DFT results

* Si7C4Ge3 (space group Imm2): PET-OMAD-S (machine-learned potential) shear modulus (Hill average) 81.74 GPa, Young's modulus (Hill average) 203.5 GPa, Poisson's ratio (Hill average) 0.245, Vickers hardness (empirical estimate) 12.34 GPa
* monoclinic NaAgCl2 (space group P2/m), neutral silver monovacancy (V_Ag) (site 2 of 2), simulation box of 24 atoms: PBEsol net spin moment of the cell 0.999 μB, largest spin moment on one atom 0.219 μB
* GaAlN2 (space group P3m1), (11-20) surface, 6.2 Å film: LDA ionization energy 6.08 eV
* rhombohedral Sb2SeTe2 (space group R3m), 2D form, 2-layer slab: rev-vdW-DF2 (remark: doubtful) ionization energy 4.73 eV